## Ir2Co, (110) film, about 9 Å thick ({100} on the underlying cubic axes), with Rh for the outermost Co
PBEsol results
mean nearest-neighbor separation: 2.569 Å
thickness d from the bottommost to the topmost atom: 7.546 Å
distance from a substituent to the closest unsubstituted atom of the slab: 2.579 Å

## Ta-Au-Al compound Ta2AuAl, (110)-oriented film, thickness of about 8 Å, with substitution of the outermost Al by In
r2SCAN results
N(E) within ~0.2 eV of EF: 0.668 states/eV per atom

## NbMoS3Se (#8), two-dimensional structure, 1L
HSE06+D3(BJ) results
calculated band gap: 0.44 eV

## Hf3MoC2Si2 (P3m1)
PBEsol results
N(E) within ~0.4 eV of EF: 0.300 states/eV per atom

## 2H-barium nickelate, substitutional niobium on the nickel site, 1/6 substitution
r2SCAN results
remark: doubtful
ΔE_sub: -5.47 eV

## Ge3Si3C2 (#25)
PBEsol+D3 results
N(E) within ~0.4 eV of EF: 0.074 states/eV per atom

## Fe5Co3Pd2 (P4/mmm), (101) surface, 10.8 Å film
HSE06 results
vacuum work function: 4.04 eV

## RaAg2SnS4 (radium silver tin sulfide) (#23), (010) face, 7.2 Å thick film
SCAN+rVV10 results
calculated band gap: 2.09 eV